Computed values

According to DFT-PBEsol, a (110) film of Ti2MoAl (thickness ~14 Å, W replacing the outermost Ti atoms) has a DOS near EF (about ±0.2 eV) of 0.659 states/eV per atom.
At the DFT-HSE06 level, a (101)-oriented Ti4TaRu5 surface in P4/mmm (film thickness 12.0 Å) (remark: doubtful) shows a DOS near EF (about ±0.2 eV) of 0.344 states/eV per atom.
According to DFT-PBEsol, a (010)-oriented Au5Sn2Sb2 surface in C2/m (film thickness 4.4 Å) (remark: doubtful) has a DOS near EF (about ±0.2 eV) of 0.473 states/eV per atom.
At the DFT (LDA) level, LiZrSe2 in P-3m1 shows a DOS near EF (about ±0.2 eV) of 0.420 states/eV per atom and an average vF of 5.032 10⁵ m/s.